First-principles data

N12-SX gives In2GeTe6 (C2/c) a theoretical minimum direct energy gap of 1.171 eV. r2SCAN gives CuZn3Ga (Cmcm) a lattice constant a of 4.287 Å, a b-axis length of 11.61 Å, a lattice constant c of 5.739 Å, a volumetric mass density of 7.662 g/cm^3, a mean nearest-neighbor separation of 2.523 Å and a shortest interatomic distance of 2.497 Å. HSE06 predicts that a (10-10) surface slab of TaCrGe (~12 Å thick, indexed on the ordered crystal's axes, outermost Ta replaced by Zr) has a magnetic moment of 0.49 μ_B/atom. WC predicts that a (110) surface slab of TiRhAs (~8 Å thick, indexed on the ordered crystal's axes, outermost As replaced by Sb) has a WF of 4.07 eV. HSE06 gives cotunnite-type calcium fluoride a theoretical largest spacing between adjacent energy levels near the Fermi level of 10.09 eV and a theoretical HOMO-LUMO gap of 10.09 eV. As measured, CaF2 (Fm-3m) has a band gap of 12.0 eV (298 K). r2SCAN predicts that the (0 1 0) surface of BiIn3S6 (P21/m) (film 5.8 angstroms in thickness) has a surface energy per unit area of 0.65 J/m2. BEEF-vdW gives a neutral vanadium vacancy (Vac_V) (site 1 of 2) in W2V2S7Se (Cm) (relative to the pure elements, supercell of 24 atoms) (remark: doubtful: it includes the strain energy of another functional's geometry) a defect formation energy of 4.53 eV. rVV10 predicts that a free-standing 2D crystal of UB2O6 (uranyl metaborate) (C2/c) (layer count 2) has a cleavage energy Ecl of 0.43 J/m2.